Computed values

When Si substituting for Sb in La2YSb2 (P4/mbm) (1 in 16) is calculated with SG4, the electronic density of states near the Fermi level (within about 0.4 eV) is 0.896 states/eV per atom.
We ran WC on the (100) facet of magnesium zirconium titanium oxide (MgZrTiO5) (C2/m, monoclinic) (10.0 Å thick) and found that its E_vac − E_CBM is 4.4 eV.
We ran r2SCAN+D3(BJ) on a 2D sheet of Zr2Sn3S3Se7 (Cm, monoclinic) (1L) (remark: doubtful) and found that its IP is 6.2 eV.
We ran DFT-r2SCAN on the (100) facet of intermetallic Ti3MoIr2 (Cmmm, orthorhombic) (6.5 Å thick) and found that its average nearest-neighbor distance is 2.628 Å, its extent of the slab's atomic coordinates along the surface normal is 4.495 Å and its shortest interatomic contact is 2.563 Å.